N12 predicts that Cu6Ca6As3PSb2 in #174 (remark: doubtful: it includes the strain energy of another functional's geometry) has an enthalpy of mixing ΔH_mix from the P-62m end members Ca3Cu3As2Sb and Ca3Cu3P2Sb of 1.080 meV per atom.